Relaxed structures from a DFT study of interstitial H in amorphous In-Sn-Zn oxide (In:Sn:Zn = 1:1:1)

They can include metastable forms and reference structures, such as a clean host or a free molecule. Learned potentials proposed many of the starting structures, and made any amorphous part.

A periodic cell (HIn20O90Sn20Zn20, charge -1), relaxed in HSE06:
151
Lattice="12.3231 0 0 0 12.3231 0 0 0 12.3231" pbc="T T T"
O 10.244 10.726 0.139
Zn 2.402 11.354 0.433
Zn 8.534 11.797 0.398
In 5.241 5.119 0.569
Zn 10.511 1.783 0.728
O 7.545 4.853 0.733
O 2.175 1.114 0.99
O 5.331 3.11 1.029
In 7.338 2.726 1.085
O 10.51 5.703 1.134
O 5.594 7.271 1.051
O 8.51 8.217 1.066
O 2.433 8.384 1.07
O 2.716 4.785 1.349
O 11.734 8.559 1.329
O 8.788 1.216 1.435
In 4.326 1.297 1.388
O 11.782 0.257 1.46
O 6.214 0.459 1.561
Sn 11.707 10.599 1.614
O 11.637 2.908 1.83
In 8.696 6.266 1.827
In 5.747 10.625 1.854
O 3.705 11.152 1.86
O 7.901 10.986 2.08
In 2.187 6.629 2.242
Sn 0.711 1.564 2.311
Zn 11.327 4.69 2.548
O 4.98 5.26 2.76
Zn 8.589 9.282 2.813
Sn 7.616 0.483 3.048
Sn 5.556 7.29 3.13
O 0.796 10.151 3.14
O 10.494 10.211 3.181
O 7.342 2.674 3.317
In 3.304 3.896 3.305
O 0.158 6.287 3.252
O 6.419 9.13 3.261
Zn 2.818 9.958 3.287
O 4.095 1.828 3.41
O 7.342 6.182 3.431
O 3.662 8.022 3.367
In 11.502 8.126 3.381
O 1.434 2.947 3.595
O 9.676 4.699 3.698
O 9.541 7.561 3.705
O 0.533 0.554 4.108
O 2.53 5.699 4.114
In 6.208 4.34 4.179
O 6.117 12.032 4.207
O 9.104 0.726 4.28
In 9.193 2.855 4.578
In 11.874 11.071 4.627
O 3.352 11.244 4.756
Zn 0.756 5.498 4.931
Sn 4.446 0.621 4.988
Sn 8.869 6.07 5.027
Zn 6.528 10.242 5.034
O 5.419 6.692 5.128
O 4.371 3.999 5.195
O 11.092 2.44 5.325
Sn 0.746 2.162 5.381
O 11.611 8.856 5.384
O 8.365 10.516 5.435
In 3.362 6.988 5.54
O 7.594 4.569 5.669
O 2.422 8.881 5.735
O 2.856 1.632 6.029
O 8.078 7.645 6.038
O 0.791 4.038 6.1
O 5.317 9.243 6.15
In 9.651 9.167 6.235
In 8.954 0.099 6.3
O 5.641 1.878 6.413
O 10.802 11.325 6.361
O 8.633 2.221 6.521
O 10.161 5.568 6.477
Zn 0.73 8.318 6.533
O 1.484 6.456 6.64
Sn 3.556 10.294 6.559
O 4.899 11.792 6.698
Sn 6.175 7.556 6.799
Sn 4.061 3.134 6.959
O 0.402 1.189 7.125
Zn 10.682 2.502 7.218
In 7.18 3.441 7.466
O 4.273 6.967 7.61
O 2.263 11.512 7.745
O 7.661 12.004 7.885
O 2.348 3.315 8.016
O 5.286 4.204 8.049
Sn 0.999 4.893 7.981
Zn 11.559 12.064 8.003
Sn 5.797 0.494 8.129
Sn 2.116 1.189 8.147
O 10.085 8.719 8.191
O 6.855 6.434 8.283
O 7.218 9.075 8.34
O 10.164 1.09 8.431
O 1.039 8.758 8.39
O 3.604 9.468 8.446
O 11.583 3.717 8.477
Sn 10.121 5.329 8.512
O 4.069 1.479 8.62
Zn 2.601 7.51 8.722
O 11.94 6.195 8.778
O 8.54 3.97 8.931
H 10.174 10.035 8.936
Zn 11.691 8.092 9.102
Zn 5.371 9.297 9.148
O 6.697 1.945 9.178
Sn 8.412 7.545 9.175
O 2.275 5.681 9.417
In 5.085 5.892 9.436
Sn 1.994 10.317 9.427
O 9.932 10.914 9.357
O 0.163 11.113 9.448
Sn 7.903 10.754 9.499
O 5.829 11.216 9.513
O 1.236 1.355 9.918
In 8.777 1.609 9.887
Zn 12.059 2.632 10.169
O 5.343 7.858 10.374
Zn 5.155 2.661 10.493
O 10.033 4.93 10.608
O 2.252 8.65 10.7
O 8.307 9.135 10.681
O 6.017 4.489 10.771
O 2.927 11.364 10.854
In 11.291 11.716 10.947
O 8.104 12.173 10.904
Sn 8.049 4.679 10.969
O 7.851 6.652 10.956
O 3.345 3.317 11.06
O 11.418 8.017 11.068
O 10.798 1.394 11.155
Zn 2.646 1.516 11.213
Zn 4.899 11.501 11.201
O 0.458 4.076 11.252
O 8.281 2.783 11.527
Sn 2.266 4.897 11.474
O 3.904 6.064 11.538
O 4.568 1.016 11.613
In 11.511 5.718 11.687
In 4.053 8.191 12.004
Zn 6.955 8.162 11.982
Zn 9.817 8.786 12.034
Sn 0.823 8.433 12.139
O 5.484 9.879 12.241
O 1.046 6.426 12.31
O 0.658 10.524 12.314
